rev-vdW-DF2 gives solid C4H14B2Cl6N2Si2 (SMILES C[Si](C)(Cl)[NH+]1[B-](Cl)(Cl)[NH+]([Si](C)(C)Cl)[B-]1(Cl)Cl) (crystalline molecular solid, Pbca phase, Z = 4 per primitive cell) a B-Cl bond length (avg.) of 1.835 angstrom, a Si-Cl bond length (avg.) of 2.099 angstrom, a B-N bond length (avg.) of 1.598 angstrom, a Si-C bond length (avg.) of 1.854 angstrom, a Si-N bond length (avg.) of 1.822 angstrom and a shortest intermolecular d(Cl···H) of 2.43 angstrom.